Simulation summary

## TaNbVW, (110)-oriented film, about 11 Å thick, with Hf for the outermost Nb
HSE results
calculated bandgap: 0.00 eV

## tetragonal Mn2FeB2(101) slab (P4/mbm), 6.4 Å film
HSE results
calculated bandgap: 0.00 eV

## tetragonal K3OBr(100) slab (P4/mbm), 10.9 Å film
mBEEF results
calculated bandgap: 0.85 eV

## orthorhombic ScPtIn2(001) slab (Cmcm), 3.8 Å film
HSE results
calculated bandgap: 0.00 eV